Calculated properties

HZO in Pc, no. 7, Sb replacing Hf, polar orthorhombic phase, Hf and Zr in alternate (001) planes, charge -2, spin 1/2, about C1 symmetry, nucleus: Zr with 7 O at 2.08 to 2.29 Å, 3.33 Å from the atom with the most spin
functional: r2SCAN on HSE06 geometries
remark: not checked against measurements; this charge is never the stable one; a lower, rearranged state exists
quadrupolar coupling constant of ⁹¹Zr: 23.8 MHz

monoclinic ZrO2 in P21/c, interstitial Zr, charge -1, spin 1/2, about C1 symmetry, nucleus: Zr with 7 O at 2.04 to 2.34 Å, 4.19 Å from the atom with the most spin
functional: HSE06
remark: not checked against measurements
quadrupolar coupling constant of ⁹¹Zr: -21.9 MHz
electric field gradient asymmetry parameter: 0.26

corundum (alumina), Zr replacing Al, charge 0, spin 1/2, about C1 symmetry, nucleus: Zr with 6 O at 1.99 to 2.19 Å, part of the defect and with the most spin
functional: HSE06
remark: not checked against measurements
quadrupolar coupling constant of ⁹¹Zr: -51.8 MHz
electric field gradient asymmetry parameter: 0.35

silicon-I, interstitial Zr, charge 0, spin 1, about C3v symmetry, nucleus: Zr with 10 Si at 2.48 to 2.83 Å, part of the defect and with the most spin
functional: PBEsol on HSE06 geometries
remark: not checked against measurements; the ground state is unsure; not fully relaxed
quadrupolar coupling constant of ⁹¹Zr: 8.10 MHz

zirconium silicate in I41/amd, no. 141, vacancy on the O sublattice, charge -1, spin 1/2, about Cs symmetry, nucleus: Zr with 7 O at 2.21 to 2.37 Å, with the most spin
functional: r2SCAN on HSE06 geometries
remark: not checked against measurements
quadrupolar coupling constant of ⁹¹Zr: 37.6 MHz